First-principles data

## CsRbVF2Br4 in I-4m2
hybrid DFT (HSE06) results
largest on-site spin moment: 1.005 Bohr magnetons
Rb2VF2Br4–Cs2VF2Br4 mixing energy (I4/mmm endmembers as reference): 3.089 meV/atom

## In2VO5 in Cmcm, (010)-oriented surface, 10.7-Å-thick slab
hybrid DFT (HSE06) results
largest on-site spin moment: 1.305 Bohr magnetons

## MnTiF6 in Fm-3m
DFT-PBEsol results
largest on-site spin moment: 4.304 Bohr magnetons

## Ba2CuSi2O7 in P-421m
PBEsol+SOC results
largest on-site spin moment: 0.606 Bohr magnetons
largest single-atom μ_orb (magnitude): 0.060 Bohr magnetons